{"formula": "InPt2Y", "case": "film, in (010) orientation,, ~9 Å thick, indexed on the ordered crystal's axes, outermost In replaced by Cd", "xc": "HISS", "average DOS within approximately ±0.2 eV of the Fermi level [states/eV per atom]": 0.411}
{"formula": "Au2BaS4Sn", "sg": "I222, orthorhombic", "case": "(010) surface, 7.7 Å thick", "xc": "MS0", "remark": "doubtful: it includes the strain energy of another functional's geometry", "E_surf [J m⁻²]": 0.09}
{"formula": "Ag2LaZn", "sg": "R-3m, rhombohedral", "case": "(11-20) surface, 4.6 Å thick", "xc": "HSE12+SOC", "computed energy gap [eV]": 0.00}
{"formula": "IrO4Ti", "sg": "I41md, tetragonal", "case": "(110) surface, 6.9 Å thick", "xc": "DFT (LDA)", "remark": "doubtful: it includes the strain energy of another functional's geometry", "E_surf [J m⁻²]": 1.91}